| Crystal | Case | Method | Remark | BE(Cu 2p3/2) relative to the Fermi edge with single-line experimental calibration [eV] | Cu 2p3/2 binding energy shift relative to the substrate peak [eV] |
|---|---|---|---|---|---|
| bare Cu(111) | surface Cu atom (bonded to 9 Cu, and to N of the adsorbate; 0.1 Å above the adsorbate-free surface's top heavy atom) beside intact adsorbed SiH3(NMe2), coverage 1.14 per nm² | RPBE ΔSCF on r2SCAN+rVV10 geometries | its lab check passed, but had no case like this | 932.62 | -0.19 |